Simulation summary

| Compound | Space group | Case | Functional | Remark | Result |
|---|---|---|---|---|---|
| Pd2Al3 | P-3m1 | free-standing 0.76 nm diameter [2-1-10] nanowire, 12 atoms per repeat, as Al7Pd5, 300 K, current along the wire, by projection on atomic spheres | r2SCAN | partly reconstructed from the ideal cut | ballistic conductance projected onto the under-coordinated atoms, normalised to the total 83.0 % |
| 0.25 ML O(hcp)/Ru(0001)-(2×2) | - | C atom (in C6H8Ru; bonded to H, 2 C and Ru; one of 4 alike) of reacted (benzene)(1,3-cyclohexadiene)ruthenium (split into C6H8Ru (on O and Ru) and C6H6 (with no bond to the surface)), areal coverage of 0.99 per square nanometer | PBEsol ΔSCF on r2SCAN+rVV10 geometries | its lab check passed, but had no case like this; other products may be lower | E_B(C 1s) (E_F = 0, calibrated to one experimental line) 284.11 eV |
| bare, unpassivated (111) Cu₂O | - | Si atom (in C8H21N2Si; bonded to H and 2 N, and to O of the surface) of reacted SiH2(NHtBu)2 (split into C8H21N2Si (on Cu and O) and OH (with O from the slab, with no bond to the surface)), areal coverage of 0.81 per square nanometer | PBEsol ΔSCF on r2SCAN+rVV10 geometries | not checked against measurements; another termination may be more stable; the surface is metastable, as it has a lower form; includes a rearrangement of the slab; other products may be lower | core-level Si 2p3/2 binding-energy shift (relative to Si bonded to 2 H and 2 N in gaseous SiH2(NHtBu)2) 0.59 eV |
| amorphous AlOF | - | ligand transfer F* + Zn(C2H5)2 → C2H5* + ZnF(C2H5), which hands C2H5 to a top Al atom (originally bonded to 4 F and 2 O), 1.39 nm² cell | RPBE//r2SCAN+rVV10 | not checked against measurements; one site of one small amorphous model; the ligand ends on another atom; the starting site has a lower form | reaction energy from the most strongly bound state found to the separated products 1.51 eV |
| 4H-SiC | - | interstitial Rh (Rhᵢ), 4H polytype, charge +1, spin 1, about C3v symmetry, nucleus: Si with 4 C at 1.88 to 1.89 Å, 3.78 Å from the atom with the most spin, mean of 3 alike | r2SCAN on HSE06 geometries | the ground state is unsure; the isotropic part lacks core polarization | isotropic ²⁹Si hyperfine parameter A_iso -13.0 MHz; b(²⁹Si) (A∥ = a + 2b) -1.17 MHz |
| breaking of the silicon-silicon bond in Si(SiH₃)F₂-SiH₃ (a molecular model of silicon) by the HF₂⁻ ion in water | - | 1 additional explicit water molecule(s), 1 M etchant, competing associative route other than the lowest path found | ωB97M-V/SMD//B3LYP-D4 | this method missed its lab check; rough, as a constrained structure stands in for a saddle; with so few waters the barrier may be far off | overall free-energy barrier ΔG‡ (25 °C, largest climb from the reactants or any earlier minimum) 61.5 kJ mol⁻¹ |
| gaseous Hf(SiCl3)(NMe2)3 | - | name: tris(dimethylamido)(trichlorosilyl)hafnium | binary-encounter-Bethe (BEB) theory on G0W0 levels//ωB97X-D3(BJ) | not checked against measurements | maximum total EI cross section 44.4 Å²; electron impact energy at maximum σ_ion 70 eV |
| F/Mo(100) at a coverage of 7.6 atoms/nm² | - | recoil ejection of MoF from the surface, recoil of 7.767 eV along the outward normal given to the entire MoF group with the ligands it shares with neighbours, 8 Mo–Mo and 1 F–Mo surface bonds, Mo 1.60 Å beneath the top atom, cell area 0.79 nm², 0 K, one trajectory | r2SCAN molecular dynamics | - | increase in potential energy at t = 174.03 fs 6.41 eV; increase in potential energy at t = 219.8 fs 6.53 eV |
| am-Ga₂O₃ | - | O atom (bonded to 3 Ga; 3.73 Å from the defect) at interstitial H (charge +1; as a hydroxyl; nearest metals Ga at 2.3 Å, Ga at 2.4 Å, Ga at 2.4 Å, Ga at 2.5 Å and Ga at 2.9 Å) | LAK on r2SCAN geometries | such values missed their lab check; a learned potential made the glass | ¹⁷O quadrupole coupling constant (C_Q) 4.63 MHz |
| C on O's site with added H near the interface of amorphous Al2O3 on bixbyite In2O3(001) | - | 6.2 Å into the bixbyite In2O3 from interface 1 | r2SCAN | one site in one model; one charge is only metastable; the same calculation in HSE06 missed its lab check | thermodynamic charge transition level ε(+1/0) above the valence-band maximum of bixbyite In₂O₃ 1.70 eV |
| HfZrO₄ | Pc | Sc substituting for Hf adjacent to Sr substituting for Hf (Sc(Hf)–Sr(Hf)), polar orthorhombic phase, Hf and Zr in alternate (001) planes, charge 0, spin 1/2, about C1 symmetry, nucleus: Sc with 7 O at 2.02 to 2.27 Å, part of the defect, 3.75 Å from the atom with the most spin | HSE06 | not checked against measurements; a lower, rearranged state exists | C_Q(⁴⁵Sc) 20.3 MHz; η_EFG 0.38 |
| solid Pb(C6H12NS2)2 (C6H12NS2 has SMILES CCN(C(=S)[S-])C(C)C) | - | molecular crystal, space group C2/c, 2 formula units per primitive cell | rev-vdW-DF2 | this method missed its lab check on differences between like compounds; this functional's sublimation energies depend on the pseudopotentials | Δ_subH at 298 K 172.2 kJ mol⁻¹ |
| gaseous TaCl4(OMe) | - | name: tetrachloro(methoxo)tantalum | CCSD(T)//ωB97X-D3(BJ) | not checked against measurements | vertical ionization potential 10.80 eV; adiabatic ionization energy (AIE) 9.85 eV; EA_vert 1.23 eV; EA_adiab 2.11 eV; vertical electron detachment energy of the anion 2.38 eV |
| wurtzite GaN | P6₃mc | Mn substituting for Ga adjacent to a N interstitial (Mn(Ga)–Nᵢ), charge +1, spin 2, about Cs symmetry, nucleus: Ga with 4 N at 1.94 to 1.96 Å, 3.17 Å from the atom with the most spin, mean of 2 alike | r2SCAN on HSE06 geometries | a state with opposed spins is lower; not HSE06's ground state | nuclear quadrupole coupling constant (NQCC) of gallium-69 6.86 MHz; integrated spin magnetization in the atom's Voronoi volume 0.010 electrons |
| elementary step Ta(CH₃OH)(CH₃O)₃N(ad) → Ta(CH₃O)₃N(ad) + CH₃OH(ad) on ε-TaN(101̄1) terminated by N atoms | - | - | r2SCAN+rVV10//rev-vdW-DF2 | the same calculation in rev-vdW-DF2 missed its lab check | E_a from the adsorbed reactant 0.36 eV |
| fluorine substituting for oxygen in amorphous InGaZnO₄ with a low density of 4.75 g/cm³ | - | - | DD-PBE0 | a learned potential made the glass; not checked against measurements; a lower hop is often missed; one hop doesn't show how mobile it is | std. dev. over sites of the minimum single-hop F migration energy, charge state +1 0.48 eV |
| single F-for-O substitution in an amorphous oxide with cation composition In:Ga:Zn = 4:1:1 | - | - | DD-PBE0 | a learned potential made the glass; not checked against measurements; the sites that gave a value needn't be typical; some of the neutral vacancies are shallow in r2SCAN, and may ionise in a larger cell | standard deviation over sites of the Fermi level, counted upwards from the conduction band minimum, at which the ion takes two electrons and parts into a neutral O vacancy and a distant ion (charge +1) 0.10 eV |
| intermediate of the gas-phase silylation Pt(CH3)2(cod) + Si2Cl6 → Pt(SiCl3)(CH3)(cod) + SiCl3CH3 | - | singlet, whose only reacting bonds are the old Pt-C and the new Pt-Si; cod: 1,5-cyclooctadiene | r2SCAN-D4//ωB97X-D3(BJ) | not checked against measurements | enthalpy relative to the separated reactants at 298 K -49.7 kJ mol⁻¹ |
| O vacancy near the interface of SiO₂ deposited on the polar faces of Al₀.₂₅Ga₀.₇₅N | - | depth 2.7 Å in a-SiO₂ from interface 2 with the N face (0001̄) of Al₀.₂₅Ga₀.₇₅N, site with 2 Si neighbours | HSE06 | one site in one model; includes a wider rearrangement of the stack; not converged with the cell's size; this method missed its lab check | energy of the +2/0 transition level relative to the valence-band edge of Al₀.₂₅Ga₀.₇₅N 3.47 eV; (+2/0) charge transition level below the CBM of Al₀.₂₅Ga₀.₇₅N 0.25 eV; thermodynamic transition level ε(+2/0) relative to the valence band maximum of amorphous SiO₂ 4.32 eV; E_c − E(+2/0), amorphous SiO₂ 3.16 eV |
| ferroelectric Pca2_1 HfO₂(001) film sandwiched between Ti-terminated TiN(111) electrodes under short-circuit conditions | - | 8 cation planes thick, rock-salt TiN strained to fit the film, abrupt single-domain model, polarization counted from cubic fluorite, with 1 O added for each outermost cation at its top interface, polarized away from the top interface, at the interface that the polarization points away from | r2SCAN+rVV10 | not checked against measurements | areal density of O(film)–Ti(electrode) contacts 43.3 per nm²; shortest O(film)–Ti(electrode) distance 1.94 angstrom; average O–Ti contact length (O in the film, Ti in the electrode) 2.12 angstrom; areal density of Hf(film)–Ti(electrode) contacts 25.5 per nm²; shortest Hf(film)–Ti(electrode) distance 3.01 angstrom; average Hf–Ti contact length (Hf in the film, Ti in the electrode) 3.47 angstrom |
| zinc-blende CdTe | - | Ge substituting for Cd (Ge(Cd)), spin magnetic moments of 0 and 1 μB in charge states +2 and +1, respectively | HISS + one-dimensional multiphonon theory with HSE06 coupling | other routes probably dominate; depends on where the coupling is taken; such values missed their lab check badly, and real capture can be far faster | hole-capture cross section of the +1 charge state at 300 K, direct multiphonon process 3.4e-20 cm² |
| an extra Ar atom in amorphous WN | - | in one cell, at the most stable site, with nearby atoms N 2.53, N 2.57, W 2.65, N 2.73, N 2.75, W 2.82, N 2.90, W 3.25 Å away, without zero-point energy | PBEsol on rescaled r2SCAN geometries | not checked against measurements; a learned potential made the glass | dissolution energy at the most stable site per atom, from Ar gas 3.31 eV |
| SiH₂I₂* → SiHI₂* + H* step on Si-terminated NbSi₂(101̄2) at a N(CH₃)₂ precoverage of 3.9 nm⁻² | - | 1.53 nm² surface supercell | harmonic transition-state theory on optB88-vdW//rev-vdW-DF2 | the same calculation in rev-vdW-DF2 missed its lab check on clean surfaces' barriers; the surface itself rearranges; the layer rearranges into a higher form than its reference, and a lower one may exist; any barrier to entering the layer is left out; only an estimate, as no saddle converged | decadic logarithm of the reactive sticking coefficient at 300 °C in the absence of blocking by the layer -6.3 |
| amorphous SiO₂ surface at a coverage of 4.1 F atoms per nm² | - | Zr atom (bonded to 4 Cl, and to F of the surface) of intact adsorbed ZrCl4, areal coverage of 0.69 per square nanometer | r2SCAN+rVV10 | one small patch, and a learned potential made the glass; the surface is metastable, as it has a lower form | length of the shortest zirconium–chlorine bond 2.32 angstrom; d_max(Zr–Cl) 2.35 angstrom; length of the Zr-F bond to the substrate 2.67 angstrom; vertical position with respect to the top non-H surface atom prior to adsorption 0.3 angstrom |